Computed values

Task: estimate the HSE06 hybrid DFT result for TiMo2CN2 in I4mm (remark: doubtful: it includes the strain energy of another functional's geometry).
Answer: ΔH_f -0.57 eV/atom

Q: What does r2SCAN meta-GGA give for B3 magnesium sulphide?
A: The isotropic shear modulus μ (Hill approximation) is 21.59 GPa, the Hill Young's modulus E_H is 57.94 GPa, the structural energy difference relative to the P42/mnm form is -19.87 meV/atom, the ν (Hill average) is 0.342 and the longitudinal wave velocity of the polycrystalline aggregate is 6.584 km/s.